Calculated properties

PBEsol predicts that In substituting for Ge in SrMg2Zn2Ge2 (R-3m, #166) (1 in 8) has a lattice parameter a of 4.440 Å, a lattice parameter c of 25.14 Å, a mean dopant–neighbour distance over the 10 closest atoms of 2.996 Å and a ΔV_atom/V_atom of 1.305 %.
r2SCAN predicts that Pd7BiAs2 (Fmmm, #69) has a lattice parameter a of 5.673 Å, a lattice parameter b of 5.988 Å and a lattice parameter c of 20.03 Å.
r2SCAN predicts that As substituting for Te (next to 3 Ti) in a sheet of ZrTi3Te8 (1 in 24) has a lattice parameter a of 7.705 Å, a distance between the outermost atomic planes of 3.497 Å, a mean dopant–neighbour distance over the 3 closest atoms of 2.502 Å and a relative change in area per atom of 0.067 %.
r2SCAN predicts that Zr substituting for Pt in Cu3Au-type TiPt3 (8.33% Zr) has a lattice parameter a of 3.958 Å, a mean dopant–neighbour distance over the 12 closest atoms of 2.836 Å and a ΔV_atom/V_atom of 2.907 %.